Crystal & Case & Theory & Remark & Segregation energy from substitutional solution in bulk iridium (negative when the solute is bound) [eV] \\
\hline
Th at the Σ3 symmetric tilt boundary with (111) boundary plane and [1$\bar{1}$0] tilt axis in fcc Ir & solute replacing Ir at the GB plane, 0.77 nm² of boundary per solute atom & r²SCAN & this method missed its lab check & 0.02 \\